Simulation summary

We ran r2SCAN on CeEuOS$_{2}$ (space group P4/nmm, #129) and found that its electrons per atom (filled shells, Eu 4f) is 6.6, its band centre from the Fermi level (filled shells, Eu 4f) is -0.48 eV, its electrons per atom (filled shells, O 2p) is 4.6, its band centre from the Fermi level (filled shells, O 2p) is -4.21 eV, its electrons per atom (filled shells, S 3p) is 4.6 and its band centre from the Fermi level (filled shells, S 3p) is -2.52 eV.
When AuSe$_{3}$ (space group Pnma, #62) is calculated with r2SCAN+rVV10, the electrons per atom (filled shells, Au 5d) is 9.4, the band centre from the Fermi level (filled shells, Au 5d) is -4.86 eV, the electrons per atom (filled shells, Se 4p) is 4.2 and the band centre from the Fermi level (filled shells, Se 4p) is -4.05 eV.
We ran r2SCAN on In$_{4}$La$_{3}$Zn$_{4}$ (space group Immm, #71) and found that its electrons per atom (filled shells, La 5d) is 2.4, its band centre from the Fermi level (filled shells, La 5d) is -1.77 eV, its electrons per atom (filled shells, La 4f) is 0.1, its band centre from the Fermi level (filled shells, La 4f) is -1.32 eV, its electrons per atom (filled shells, Zn 3d) is 9.9 and its band centre from the Fermi level (filled shells, Zn 3d) is -7.37 eV.
We ran r2SCAN on CoFr$_{2}$H$_{6}$Na (space group P-3m1, #164) and found that its electrons per atom (filled shells, Co 3d) is 7.9, its band centre from the valence band top (filled shells, Co 3d) is -0.61 eV, its electrons per atom (filled shells, H 1s) is 1.4 and its band centre from the valence band top (filled shells, H 1s) is -2.44 eV.
We ran r2SCAN+rVV10 on Se$_{4}$Sn$_{5}$ (space group P2$_{1}$/c, #14) and found that its electrons per atom (filled shells, Sn 5s) is 1.7, its band centre from the valence band top (filled shells, Sn 5s) is -6.59 eV, its electrons per atom (filled shells, Sn 5p) is 2.1, its electrons per atom (filled shells, Se 4p) is 4.5 and its band centre from the valence band top (filled shells, Se 4p) is -3.15 eV.
We ran r2SCAN on AuCa$_{2}$Ni (space group Amm2, #38) and found that its electrons per atom (filled shells, Ni 3d) is 9.2, its band centre from the Fermi level (filled shells, Ni 3d) is -1.10 eV, its electrons per atom (filled shells, Au 5d) is 9.8 and its band centre from the Fermi level (filled shells, Au 5d) is -5.02 eV.
When EuO$_{7}$Si$_{2}$V (space group C2, #5) is calculated with r2SCAN+U, the electrons per atom (filled shells, Si 3p) is 0.9, the band centre from the Fermi level (filled shells, Si 3p) is -6.09 eV, the electrons per atom (filled shells, O 2p) is 5.1 and the band centre from the Fermi level (filled shells, O 2p) is -4.47 eV.
We ran r2SCAN+rVV10 on KSn5Br11 (space group C2/m) and found that its electrons per atom (filled shells, K 3p) is 6.0, its band centre from the valence band top (filled shells, K 3p) is -13.74 eV, its electrons per atom (filled shells, Sn 5s) is 1.9, its band centre from the valence band top (filled shells, Sn 5s) is -5.12 eV, its electrons per atom (filled shells, Sn 5p) is 1.5 and its electrons per atom (filled shells, Br 4p) is 5.4.
When Br$_{7}$Cd$_{2}$Cs$_{2}$K (space group I4/mmm, #139) is calculated with r2SCAN+rVV10, the electrons per atom (filled shells, Cs 5p) is 6.0, the band centre from the valence band top (filled shells, Cs 5p) is -6.78 eV, the electrons per atom (filled shells, K 3p) is 6.0, the band centre from the valence band top (filled shells, K 3p) is -12.39 eV, the electrons per atom (filled shells, Cd 4d) is 10 and the band centre from the valence band top (filled shells, Cd 4d) is -7.27 eV.
We ran r2SCAN+rVV10 on HfS$_{6}$Te$_{2}$ (space group C2/m, #12) and found that its electrons per atom (filled shells, Hf 5d) is 2.6, its electrons per atom (filled shells, Te 5s) is 2.0, its band centre from the valence band top (filled shells, Te 5s) is -11.32 eV, its electrons per atom (filled shells, Te 5p) is 3.0, its electrons per atom (filled shells, S 3p) is 4.5 and its band centre from the valence band top (filled shells, S 3p) is -2.79 eV.
We ran r2SCAN on As$_{4}$Pd$_{4}$Y$_{3}$ (space group Immm, #71) and found that its electrons per atom (filled shells, As 4p) is 3.7 and its band centre from the Fermi level (filled shells, As 4p) is -3.94 eV.
When Al$_{2}$CuO$_{14}$P$_{4}$ (space group P2$_{1}$/c, #14) is calculated with r2SCAN+U, the electrons per atom (filled shells, Cu 3d) is 9.2, the band centre from the valence band top (filled shells, Cu 3d) is -3.37 eV, the electrons per atom (filled shells, Al 3p) is 0.7, the band centre from the valence band top (filled shells, Al 3p) is -5.63 eV, the electrons per atom (filled shells, P 3p) is 1.1 and the band centre from the valence band top (filled shells, P 3p) is -5.65 eV.
We ran r2SCAN+rVV10 on BiSn$_{2}$Sr (space group P4/mmm, #123) and found that its electrons per atom (filled shells, Bi 6p) is 3.5 and its band centre from the Fermi level (filled shells, Bi 6p) is -2.58 eV.
When Pt4AuZn (space group P4/mmm) is calculated with r2SCAN, the electrons per atom (filled shells, Pt 5d) is 9.1, the band centre from the Fermi level (filled shells, Pt 5d) is -2.99 eV, the electrons per atom (filled shells, Au 5d) is 9.7, the band centre from the Fermi level (filled shells, Au 5d) is -4.22 eV, the electrons per atom (filled shells, Zn 3d) is 10 and the band centre from the Fermi level (filled shells, Zn 3d) is -7.22 eV.
When Cl$_{6}$HfHgTl$_{2}$ (space group R3, #146) is calculated with r2SCAN+rVV10, the electrons per atom (filled shells, Tl 6s) is 2.0, the band centre from the valence band top (filled shells, Tl 6s) is -3.02 eV, the electrons per atom (filled shells, Tl 6p) is 0.8, the electrons per atom (filled shells, Hg 5d) is 10, the band centre from the valence band top (filled shells, Hg 5d) is -3.91 eV and the electrons per atom (filled shells, Hf 5d) is 2.4.
We ran r2SCAN on Br$_{3}$Eu$_{5}$O$_{10}$Se$_{2}$ (space group C2/m, #12) and found that its electrons per atom (filled shells, Eu 5d) is 1.2, its band centre from the valence band top (filled shells, Eu 5d) is -2.83 eV, its electrons per atom (filled shells, Eu 4f) is 6.2, its band centre from the valence band top (filled shells, Eu 4f) is -1.16 eV, its electrons per atom (filled shells, Se 4p) is 2.1 and its band centre from the valence band top (filled shells, Se 4p) is -5.67 eV.